Ta6NiSn2 (P-62m) by r2SCAN meta-GGA => states at the Fermi level per eV per atom of its element (Ta 5d) 0.60, states at the Fermi level per eV per atom of its element (Ni 3d) 0.54, states at the Fermi level per eV per atom of its element (Sn 5s) 0.014, states at the Fermi level per eV per atom of its element (Sn 5p) 0.060
Ge5 Ti6 (Ibam) by r2SCAN meta-GGA => mean interband ε2 from 800 to 2500 nm 32